| compound | symmetry | theory | lowest optical phonon at the zone centre (negative if imaginary) [cm⁻¹] |
|---|---|---|---|
| SrIrFe | Imma | SevenNet-0 (machine-learned potential) | -84.40 |